Simulation summary

| formula | symmetry | system | functional | remark | result |
|---|---|---|---|---|---|
| Ca2Bi2O2S3 | C2/m | (20-1) surface, ending in S over Bi, from the bulk band edges | HSE06 | - | ionization energy 5.28 eV |
| MgNbF6 | C2/m | (021) surface, ending in half a plane of F over half a plane of Mg, F, half a plane of F and Nb | r2SCAN | - | surface formation energy 0.53 J/m^2 |
| Rh2VSn | I4/mmm, No. 139 | (001) slab, outermost layer half a plane of Rh, subsurface VSn | r2SCAN | - | mean of the two principal surface stresses (tension positive) 2.4 N/m |
| BaLaRh4 | F-43m, No. 216 | (110) slab, outermost layer half a plane of Rh, subsurface BaLaRh2 | r2SCAN | - | work function φ 3.02 eV |
| bixbyite scandium(III) oxide | - | Si_{Sc}-F_{O} associate | r2SCAN | - | lowest energy found at a separation of 3.68 Å relative to the nearest-neighbor pair (charge state +2) 0.51 eV; lowest energy found at a separation of 3.9 Å relative to the nearest-neighbor pair (charge state +2) 0.63 eV; lowest energy found at a separation of 4.16 Å relative to the nearest-neighbor pair (charge state +2) 0.56 eV; lowest energy found at a separation of 4.17 Å relative to the nearest-neighbor pair (charge state +2) 0.53 eV; lowest energy found at a separation of 4.18 Å relative to the nearest-neighbor pair (charge state +2) 0.50 eV; lowest energy found at a separation of 4.2 Å relative to the nearest-neighbor pair (charge state +2) 0.56 eV |
| CuAu-ordered GaAs0.5P0.5 | - | (001) slab, outermost layer half a plane of Ga, subsurface P and, on the other side, outermost layer half a plane of Ga, subsurface As | r2SCAN | - | average surface energy 1.10 J/m^2; offset of the empty surface band minimum below the bulk CBM 0.48 eV; half the trace of the mean surface stress tensor (tensile positive) -0.1 N/m |
| 4H-Ge | P63/mmc | Ga on Ge's site, site 4f at 1/3 2/3 0.16, in the growth that favours it most | r2SCAN with HSE06 band edges | - | E_form at the VBM (q = 0) 0.07 eV; E_form at the VBM (q = -1) 0.09 eV |
| KLi2BO3 | Pnma, No. 62 | (010) slab, outermost layer Li, subsurface O | r2SCAN | - | position of filled surface states above the valence band edge 0.11 eV; mean of the two principal surface stresses (tension positive) 0.0 N/m |
| TiGeTe6 | C2/m, No. 12 | (100) slab, outermost layer 2 Te, subsurface 2 Te and Te | r2SCAN+rVV10 | - | surface formation energy 0.18 J/m^2 |
| La3NbO7 | C2221 | (110) surface, ending in O over O and 2 O, from the bulk band edges | r2SCAN | - | conduction band minimum below the vacuum level 2.95 eV |
| Sr2PO3N | Pnma, No. 62 | point defect Li_{Sr}, Wyckoff 4c, x = 0.16, y = 0.25, z = 0.58 | r2SCAN with HSE06 band edges | further charges may be stable | (0/-1) charge transition level above the VBM 1.27 eV; (0/-1) charge transition level below the CBM 3.98 eV |
| Cs2CoO3 | Cmce, No. 64 | (021) slab, outermost layer Cs, subsurface O (out of CoO), Cs, O, Co (out of CoO), O and 2 O | r2SCAN+U | - | vertical relaxation of surface cesium (negative towards the centre of the slab) -0.08 Å |
| alpha-aluminium oxide | R-3c, No. 167 | V_{Al}-Ca_{Al} associate | HSE06 | Ca_Al–v_Al(-4) may not be converged; Ca_Al–v_Al can rearrange into a lower defect | (-3/-4) charge transition level above the VBM 2.74 eV; (-3/-4) charge transition level below the CBM 5.36 eV |
| Sr2MgAs2 | Cmc2_1, No. 36 | point defect O_{As}, at (0, 0.17, 0.73), Wyckoff 4a | r2SCAN+rVV10 with HSE06 band edges | - | number of unpaired spins in charge state +1 0.00; number of unpaired spins in charge state 0 1; number of unpaired spins in charge state -1 0.00 |
| Sr2RhSbO6 | P2_1/c, No. 14 | (001) slab, outermost layer Sr2O2, subsurface 2 O, from the bulk band edges | HSE06 | - | conduction band minimum below the vacuum level 1.75 eV |
| CaZr0.5V0.5O3 | Pnma, No. 62 | statistically disordered mixed crystal | r2SCAN+U | - | formation energy -3.29 eV per atom |